| crystal | case | functional | remark | result |
|---|---|---|---|---|
| gas-phase reaction CH3C(CH2)NC(CH3)NC(CH3)CH3 → CH3C(CH3)NC(CH3)NH + CH2CCH2 | - | rev-vdW-DF2//PBE0-D3(BJ) | not checked against measurements | reaction enthalpy at 298 K 137.5 kJ mol⁻¹ |
| insertion reaction Ti(CH$_{3}$)Cl$_{3}$ + SiH$_{2}$ → Ti(SiH$_{2}$CH$_{3}$)Cl$_{3}$ in the gas phase | - | PBE0-D3(BJ)//ωB97X-D3(BJ) | the same calculation in ωB97M-V missed its lab check on transition metals' reaction enthalpies | enthalpy of reaction at 298 K -243.6 kJ mol⁻¹ |
| gas-phase reaction Co(iPr-amd)2 → Co(iPr-amd) + iPr-amd | iPr-amd: N,N'-diisopropylacetamidinate | ωB97M(2)//PBE0-D3(BJ) | not checked against measurements | reaction enthalpy at 298 K 404.3 kJ mol⁻¹ |
| gas-phase reaction AsH2(NEt2) → AsH2(NHEt) + C2H4 | - | r2SCAN-D4//PBE0-D3(BJ) | not checked against measurements | reaction enthalpy at 298 K 76.5 kJ mol⁻¹ |
| gas-phase reaction WOCl2 → WCl2 + O | - | PBE0-D3(BJ) | not checked against measurements; a ground state's spin is unsure | reaction enthalpy at 298 K 716.2 kJ mol⁻¹; ΔrS at 298 K, 1 bar 138 J/(mol K) |
| gas-phase reaction NbCl4 → NbCl3 + Cl | - | RPBE//PBE0-D3(BJ) | not checked against measurements | reaction enthalpy at 298 K 390.4 kJ mol⁻¹ |
| the gas-phase reaction Hf(N(CH3)2)4 + cyclo[CH2SiH2CH2SiH2] → Hf(CH2SiH2CH2SiH2N(CH3)2)(N(CH3)2)3 | second reactant: a molecular model of a carbosilane ring of two Si; surface modeled: a low-k organosilicate | PBE0-D3(BJ)//ωB97X-D3(BJ) | not checked against measurements; the new group bends back onto the metal, which a surface may not allow | enthalpy of reaction at 298 K -76.0 kJ mol⁻¹ |
| gas-phase reaction cyclo[CHCHCHCHCHCHCHCH] → cyclo[CCHCHCCHCHCHCH] + H2 | - | ωB97M-V//PBE0-D3(BJ) | not checked against measurements | reaction enthalpy at 298 K 288.6 kJ mol⁻¹ |
| gas-phase reaction CH3C(CH2)NH2 → CH3CCH + NH3 | - | ωB97M(2)//PBE0-D3(BJ) | not checked against measurements | reaction enthalpy at 298 K 128.2 kJ mol⁻¹ |
| gas-phase reaction Mo(C6H6)2 → Mo(C6H6) + C6H6 | - | RPBE//PBE0-D3(BJ) | not checked against measurements | reaction enthalpy at 298 K 268.0 kJ mol⁻¹ |
| metathesis reaction Rh(CH$_{2}$CHCH$_{2}$)$_{3}$ + SiH$_{2}$Cl$_{2}$ → Rh(CH$_{2}$CHCH$_{2}$)$_{2}$Cl + SiH$_{2}$ClCH$_{2}$CHCH$_{2}$ in the gas phase | - | PBE0-D3(BJ)//ωB97X-D3(BJ) | not checked against measurements | enthalpy of reaction at 298 K 41.4 kJ mol⁻¹ |
| abstraction reaction SiH$_{2}$I$_{2}$ + H → SiH$_{2}$I + HI in the gas phase | - | PW6B95-D3(BJ)//ωB97X-D3(BJ) | - | enthalpy of reaction at 298 K 4.6 kJ mol⁻¹ |